Calculated properties

[transition-state theory on HSE06-D3(BJ)//r²SCAN+rVV10] methylated amorphous SiO2 with 2.8 Si-CH3/nm² and 1.4 OH/nm² (model of SiOCH), reaction O-H* + SiH3Cl → O-SiH2Cl* + H2, A = 1.45 nm², P = 10 Pa (remark: r2SCAN+rVV10 missed its lab check on sticking probabilities; one patch of a glass that a learned potential made; the slab may have a lower form; with estimated vibrations): log10 of the net rate per site in s⁻¹, ignoring competing reactions (150 °C) = -11.6, log10 of the net rate per site in s⁻¹, ignoring competing reactions (250 °C) = -9.3, log10 of the net rate per site in s⁻¹, ignoring competing reactions (350 °C) = -7.7, log10 of the net rate per site in s⁻¹, ignoring competing reactions (450 °C) = -6.6
[transition-state theory on rev-vdW-DF2//r²SCAN+rVV10] clean Ru(0001), reaction HfI4 → HfI3* + I* at a full inhibitor layer of acetylacetone (enol) (bound by Hacac → C5H7O2* + ½ H2; 2.5 per nm²), A = 1.57 nm², P = 10 Pa (remark: not checked against measurements; from a constrained structure, not a true saddle; other bonds change too; the inhibitors move aside, over an unknown barrier; the product can fall back, so it assumes a further step that takes 1 s; with estimated vibrations): log10 of the net rate per site in s⁻¹, ignoring competing reactions (150 °C) = 4.0, log10 of the net rate per site in s⁻¹, ignoring competing reactions (250 °C) = 3.9, log10 of the net rate per site in s⁻¹, ignoring competing reactions (350 °C) = 1.6
[transition-state theory on optB88-vdW//r²SCAN+rVV10] clean W(110), reaction MoOF4 → MoF4* + O* at a full inhibitor layer of butanethiol (bound by BuSH → C4H9* + S* + ½ H2; 2.7 per nm²), A = 1.48 nm², P = 10 Pa (remark: not checked against measurements; an unconfirmed saddle; the inhibitors move aside, over an unknown barrier; the product can fall back, so it assumes a further step that takes 1 s; with estimated vibrations): log10 of the net rate per site in s⁻¹, ignoring competing reactions (250 °C) = -2.9, log10 of the net rate per site in s⁻¹, ignoring competing reactions (400 °C) = -2.1, log10 of the net rate per site in s⁻¹, ignoring competing reactions (550 °C) = -1.6
[transition-state theory on optB88-vdW//r²SCAN+rVV10] amorphous Si3N4 film surface with NH2 and NH site densities of 4.3 and 4.3 nm⁻², respectively, reaction N-H* + Ru(C6H6)(chd) → N-Ru(C6H6)(chd·H)* (Ru(C6H6)(chd) = (benzene)(1,3-cyclohexadiene)ruthenium) at a full inhibitor layer of acetic acid (bound by AcOH + NH2* → C2H3O2* + NH3; 4.3 per nm²), less one molecule per cell,, A = 1.16 nm², P = 10 Pa (remark: not checked against measurements; a spectator ligand has slipped on or left its metal; its edge-sharing tetrahedra may be unusually reactive; one patch of a glass that a learned potential made; the product can fall back, so it assumes a further step that takes 1 s; the slab has a lower form; with estimated vibrations): log10 of the net rate per site in s⁻¹, ignoring competing reactions (150 °C) = -16.8, log10 of the net rate per site in s⁻¹, ignoring competing reactions (250 °C) = -16.5, log10 of the net rate per site in s⁻¹, ignoring competing reactions (350 °C) = -16.3
[transition-state theory on r²SCAN+rVV10] non-crystalline Al2O3 with 7.2 surface OH groups per square nanometer, reaction O-H* + Ru(tmm)(CO)3 → O-Ru(CO)3(tmm·H)* (Ru(tmm)(CO)3 = tricarbonyl(trimethylenemethane)ruthenium) at a full inhibitor layer of (dimethylamino)trimethylsilane (bound by SiMe3(NMe2) + H* → SiC3H9* + C2H7N; 2.7 per nm²), A = 1.11 nm², P = 10 Pa (remark: not checked against measurements; one patch of a glass that a learned potential made; the product can fall back, so it assumes a further step that takes 1 s; the slab has a lower form; with estimated vibrations): log10 of the net rate per site in s⁻¹, ignoring competing reactions (150 °C) = -28.9, log10 of the net rate per site in s⁻¹, ignoring competing reactions (250 °C) = -26.1, log10 of the net rate per site in s⁻¹, ignoring competing reactions (350 °C) = -24.2